Calculated properties

TiO₂ anatase, (112) film at +2% biaxial strain, space group C2/c; r²SCAN+rVV10 (remark: not checked against measurements); share of O in the valence band edge: 0.98; share of Ti in the conduction band edge: 0.98
rutile TiO2 with 1 Ge for Ti in 8 formula units, (110) film clamped to the lattice of IrO2, space group Cm; r²SCAN+rVV10 (remark: not checked against measurements; for one orientation of the dopants); share of O in the valence band edge: 1; share of Ti in the conduction band edge: 0.84; share of O in the conduction band edge: 0.09; share of Ge in the conduction band edge: 0.07
rutile cell of 8 TiO₂ formula units in which silicon replaces 1 of the titanium atoms, (101) film clamped to the lattice of RuO2, space group P-1; r²SCAN+rVV10 (remark: not checked against measurements); share of O in the valence band edge: 0.98; share of Ti in the conduction band edge: 0.93; share of O in the conduction band edge: 0.06
rutile cell of 8 TiO₂ formula units in which 4 In and 4 Sb occupy Ti sites, lowest arrangement found, stress-free, space group P-421m; r²SCAN+rVV10 (remark: not checked against measurements); share of O in the valence band edge: 1; share of O in the conduction band edge: 0.36; share of Sb in the conduction band edge: 0.34; share of In in the conduction band edge: 0.30
rutile-type TiO₂ with 2 substitutional Al on the Ti sublattice and 1 vacancy on the O sublattice per 16-formula-unit cell, lowest arrangement found, (101) film at -1% biaxial strain, space group P1; r²SCAN+rVV10 (remark: not checked against measurements; the rutile cell can't hold a distortion that may lower it; for one orientation of the dopants); share of O in the valence band edge: 0.98; share of Ti in the conduction band edge: 0.95; share of O in the conduction band edge: 0.05
Ruddlesden-Popper phase Sr₄Ti₃O₁₀, (001) film at -0.5% biaxial strain, space group Cmce; r²SCAN+rVV10 (remark: not checked against measurements); share of O in the valence band edge: 0.98; share of Ti in the conduction band edge: 0.95
BaZrO₃ with the perovskite structure, (111) film at 0% biaxial strain, space group C2/m; r²SCAN+rVV10 (remark: not checked against measurements; its symmetry isn't settled); share of O in the valence band edge: 0.99; share of Zr in the conduction band edge: 0.89; share of Ba in the conduction band edge: 0.07
anatase cell of 8 TiO₂ units with 2 of its titanium atoms replaced by tellurium, one quasi-random cell, stress-free, space group P-1; r²SCAN+rVV10 (remark: not checked against measurements); share of O in the valence band edge: 0.80; share of Te in the valence band edge: 0.15; share of Ti in the valence band edge: 0.05; share of Ti in the conduction band edge: 0.95; share of O in the conduction band edge: 0.05
anatase TiO₂ supercell of 16 formula units with 1 La and 1 Ta substituting for Ti, lowest arrangement found, stress-free, space group C2; r²SCAN+rVV10 (remark: not checked against measurements); share of O in the valence band edge: 0.96; share of Ti in the conduction band edge: 0.96
rutile cell of 8 TiO₂ formula units in which 2 Al and 2 Ta occupy Ti sites, lowest arrangement found, stress-free, space group Imma; r²SCAN+rVV10 (remark: not checked against measurements); share of O in the valence band edge: 0.98; share of Ti in the conduction band edge: 0.83; share of O in the conduction band edge: 0.09; share of Ta in the conduction band edge: 0.06
anatase TiO₂ supercell of 8 formula units with 1 Pb and 2 Ta substituting for Ti, lowest arrangement found, stress-free, space group P2; r²SCAN+rVV10 (remark: not checked against measurements); share of O in the valence band edge: 0.75; share of Pb in the valence band edge: 0.21; share of Ti in the conduction band edge: 0.93
anatase-type TiO₂ containing 2 oxygen vacancies and 2 Ti-site Pb for every 8 formula units, lowest arrangement found, stress-free, space group P-1; DFT (PBEsol) (remark: not checked against measurements; the anatase cell is probably only metastable); share of O in the valence band edge: 0.66; share of Pb in the valence band edge: 0.27; share of Ti in the valence band edge: 0.07; share of Ti in the conduction band edge: 0.97